First-principles data

formula, case, theory, remark, result
oxygen vacancy near the a-SiO2/a-InGaZnO4 interface (model 2), "z = 3.2 Å into a-InGaZnO4 (z = 0 at interface 1), bonding neighbors: 2 Ga, 1 Zn", HISS, one site in one model; the glass itself may hold the carrier; a nearby site is lower; a lower state of another sort isn't counted; not converged with the cell's size; a lower structure may be missing; the same calculation in HSE06 missed its lab check, transition level above valence band of amorphous InGaZnO4 (+2/0) 2.73 eV
O-site C with added F close to the a-Al2O3/a-InGaZnO4 interface, 2.8 angstroms inside the InGaZnO4 (amorphous) from interface 1, DFT (r2SCAN), one site in one model; the glass itself may hold the carrier; includes a wider rearrangement of the stack; an unsure charge correction; the same calculation in HSE06 missed its lab check, transition level above valence band of amorphous InGaZnO4 (+4/+3) 0.51 eV